amorphous InGaZnO4 (cooled at 270 K/ps), In atom (bonded to 5 O at 2.04 to 2.25 Å), defect-free, quenched sample 3 by r2SCAN (remark: such values missed their lab check, which had only other elements; a learned potential made the glass) -> quadrupole coupling C_Q of ¹¹⁵In -214 MHz, field-gradient asymmetry η 0.45